Simulation summary

Ni1 W1 (Cmcm) | GGA-PBEsol | density 15.60 g/cm³ | mean distance to the nearest neighbour 2.494 Å | lattice constant a 2.587 Å | lattice constant b 9.831 Å | lattice constant c 4.059 Å | mean distance from the W site to its 14 nearest neighbours 2.773 Å
Au1 H2 Li1 (R-3m), -1.5% axial strain in the [0001] direction | r²SCAN | calculated band gap 0.73 eV
wurtzite ZnSe (P63mc), +1.8% shear strain between [11-20] and [1-100] | PBEsol on HSE06 bands with spin–orbit coupling | electron mobility at 300 K (mean over directions) 745.6 cm²/(V s) | hole mobility at 300 K (mean over directions) 71.16 cm²/(V s) [measured: unstrained ZnSe (F-43m): electron mobility 540 cm²/(V s) (300 K, drift mobility, purest material); unstrained ZnSe (zincblende, F-43m): hole mobility 28 cm²/(V s) (300 K, intrinsic)]
Cd1 O6 Sn1 Zn3 (R3m) | r²SCAN | lattice constant a 3.382 Å | lattice constant c 41.86 Å | density 6.287 g/cm³ | mean distance to the nearest neighbour 2.012 Å